Calculated properties

Compound & Symmetry & System & Functional & Remark & Result \\
\hline
L12 PdCu3 & - & substitutional lithium impurity at the copper site, doped with 8.33% lithium & GGA-PBEsol & - & lattice constant a 3.654 Å; mean distance from the doped site to its 12 nearest neighbours 2.593 Å; change in volume per atom 0.006 % \\
Pt2Si & P31m & substitutional nickel impurity at the platinum site (11-fold site), 1/18 substitution & AM05 & doubtful: it includes the strain energy of another functional's geometry & substitution energy 0.2 eV \\